Compound, Case, Theory, Remark, Ni 2p3/2 CLS relative to the substrate component [eV]
"bare NiSi(010), in the setting Pnma, whose b is the shortest axis", "surface Ni atom (bonded to 6 Si, and to Ti of the adsorbate; 1.5 Å below the adsorbate-free surface's top heavy atom; one of 2 alike) beside intact adsorbed TiI4, coverage 0.89 per nm²", RPBE ΔSCF on r²SCAN+rVV10 geometries, "its lab check passed, but had no case like this; the thin slab distorts; the surface is metastable, as it has a lower form; partly dissociated, with a bond stretched by over 18%; at best metastable, as a reacted form is lower", -0.41